At the r2SCAN + Landauer transport level, O at the Σ9 (114)[1-10] symmetric tilt grain boundary in bcc W (interstitial, 2.35 solute atoms per nm²) (remark: this method missed its lab check on pure metals' clean boundaries; the functionals differ widely on the added resistance; may not be converged) shows a Δγ_GB (specific resistance change from the clean GB) of 0.14 fΩ m², an area-specific resistance of 1.46 fΩ m², an electron reflection coefficient R (mean) of 56.0 % and a Landauer G/A of 0.3829 ×10¹⁵ S/m².